Calculated properties

At the PW6B95-D3(BJ)//ωB97X-D3(BJ) level, the gas-phase ligand exchange GeCl4 + Al(N(CH3)2)3 → GeCl3N(CH3)2 + Al(N(CH3)2)2Cl (remark: not checked against measurements) shows a ΔH of reaction at 298 K of -49.3 kJ/mol.
At the PBE0-D3(BJ) level, the gas-phase reaction SiH3(NsBu2) + H2O → SiH3(OH) + HNsBu2 (remark: not checked against measurements) shows an enthalpy change of the reaction at 298 K of -39.1 kJ/mol and a reaction entropy at 298 K and 1 bar of 27 J/(mol K).